Q: What does PBEsol give for cobalt diffusion along the Σ5 (210)[001] symmetric tilt grain boundary in fcc rhodium (remark: the same calculation in r2SCAN missed its lab check)?
A: The segregation energy referenced to the solute's lowest-energy site in bulk Rh (negative values favor segregation) is -0.27 eV.